[r²SCAN+rVV10] CuHfTaS5 (Cmc21): electron effective mass for density of states calculations = 1.34 m₀, effective electron mass m_n* in the direction of lowest mass = 0.21 m₀, largest principal value of the conduction-band effective mass tensor = 8.90 m₀, energy of the next band above the CBM at the same k-point, relative to the CBM = 0.06 eV, hole density-of-states effective mass = 0.81 m₀, lowest hole effective mass in any crystal direction = 0.19 m₀
[DFT-r2SCAN] TaNbSe2Cl2 (P3m1): electron effective mass for density of states calculations = 2.36 m₀, effective electron mass m_n* in the direction of lowest mass = 0.73 m₀, largest principal value of the conduction-band effective mass tensor = 0.76 m₀, energy of the next band above the CBM at the same k-point, relative to the CBM = 0.73 eV, hole density-of-states effective mass = 1.64 m₀, lowest hole effective mass in any crystal direction = 0.97 m₀
[r²SCAN+rVV10] Ge2TeI2 (P-3m1): electron effective mass for density of states calculations = 3.23 m₀, effective electron mass m_n* in the direction of lowest mass = 0.52 m₀, largest principal value of the conduction-band effective mass tensor = 4.94 m₀, energy of the next band above the CBM at the same k-point, relative to the CBM = 0.06 eV, hole density-of-states effective mass = 0.41 m₀, lowest hole effective mass in any crystal direction = 0.30 m₀
[DFT-r2SCAN] PbSi₂O₆ (No. 5): electron effective mass for density of states calculations = 0.74 m₀, effective electron mass m_n* in the direction of lowest mass = 0.65 m₀, largest principal value of the conduction-band effective mass tensor = 1.01 m₀, hole density-of-states effective mass = 5.82 m₀, lowest hole effective mass in any crystal direction = 2.75 m₀, effective hole mass m_h* along the direction of largest mass = 6.85 m₀
[r²SCAN+rVV10] MgCd₂TeO₆ (No. 14): electron effective mass for density of states calculations = 0.27 m₀, effective electron mass m_n* in the direction of lowest mass = 0.27 m₀, largest principal value of the conduction-band effective mass tensor = 0.28 m₀, energy of the next band above the CBM at the same k-point, relative to the CBM = 2.55 eV, hole density-of-states effective mass = 2.72 m₀, lowest hole effective mass in any crystal direction = 1.87 m₀
[r²SCAN+rVV10] B1 silver(I) bromide: electron effective mass for density of states calculations = 0.22 m₀, effective electron mass m_n* in the direction of lowest mass = 0.22 m₀, largest principal value of the conduction-band effective mass tensor = 0.22 m₀, energy of the next band above the CBM at the same k-point, relative to the CBM = 5.00 eV, hole density-of-states effective mass = 5.19 m₀, lowest hole effective mass in any crystal direction = 0.66 m₀; vs observed: electron mass = 0.289 m_e (polaron mass, low temperature, cyclotron resonance), hole mass = 1.11 m_e (weighted average)
[DFT-r2SCAN] alpha-silver aluminum oxide: electron effective mass for density of states calculations = 0.65 m₀, effective electron mass m_n* in the direction of lowest mass = 0.27 m₀, largest principal value of the conduction-band effective mass tensor = 1.06 m₀, energy of the next band above the CBM at the same k-point, relative to the CBM = 5.00 eV, hole density-of-states effective mass = 9.54 m₀, lowest hole effective mass in any crystal direction = 1.32 m₀
[r²SCAN+rVV10] Pb2InI5 (I4/mcm): electron effective mass for density of states calculations = 1.00 m₀, effective electron mass m_n* in the direction of lowest mass = 0.31 m₀, largest principal value of the conduction-band effective mass tensor = 35.38 m₀, energy of the next band above the CBM at the same k-point, relative to the CBM = 0.61 eV, hole density-of-states effective mass = 1.18 m₀, lowest hole effective mass in any crystal direction = 0.78 m₀
[DFT-r2SCAN] CaCu₂SiSe₄ (No. 23): electron effective mass for density of states calculations = 0.393 m₀, effective electron mass m_n* in the direction of lowest mass = 0.314 m₀, largest principal value of the conduction-band effective mass tensor = 0.522 m₀, energy of the next band above the CBM at the same k-point, relative to the CBM = 1.46 eV, hole density-of-states effective mass = 0.36 m₀, lowest hole effective mass in any crystal direction = 0.253 m₀
[r²SCAN+U+rVV10] CdMn2Br6 (P-31m): electron effective mass for density of states calculations = 0.42 m₀, closest approach in energy of the next band to the lowest conduction band in the vicinity of the CBM = 0.47 eV, effective electron mass m_n* in the direction of lowest mass = 0.41 m₀, largest principal value of the conduction-band effective mass tensor = 0.54 m₀, energy of the next band above the CBM at the same k-point, relative to the CBM = 0.59 eV, hole density-of-states effective mass = 7.18 m₀
[DFT-r2SCAN] demicheleite-(Br) (bismuth sulfide bromide): electron effective mass for density of states calculations = 1.37 m₀, lightest-direction m_e* (r2SCAN) = 0.28 m₀, largest principal value of the conduction-band effective mass tensor = 1.21 m₀, energy of the next band above the CBM at the same k-point, relative to the CBM = 0.34 eV, hole density-of-states effective mass = 2.52 m₀, lowest hole effective mass in any crystal direction = 1.01 m₀
[r²SCAN+rVV10] K3Sb (P63/mmc): electron effective mass for density of states calculations = 0.18 m₀, effective electron mass m_n* in the direction of lowest mass = 0.15 m₀, largest principal value of the conduction-band effective mass tensor = 0.20 m₀, energy of the next band above the CBM at the same k-point, relative to the CBM = 2.08 eV, hole density-of-states effective mass = 25.00 m₀, lowest hole effective mass in any crystal direction = 2.67 m₀